[HSE06 on r2SCAN geometries] interstitial Li atom in borosilicate glass with a B:Si ratio of 4:15, in charge state 0, mean value across supercells (remark: not checked against measurements; the glass is a bond-switching model; charge or spin leaves the guest in some cells; a lower path may be missing; an electronic state is unsure): energy barrier to migrate 10 Å from the most stable site = 1.22 eV
[PBEsol on r2SCAN geometries] extra ruthenium atom in sp² amorphous BN, in charge state +1, mean value across supercells (remark: not checked against measurements; the glass is a bond-switching model; a saddle is unconfirmed): energy barrier to migrate 10 Å from the most stable site = 2.08 eV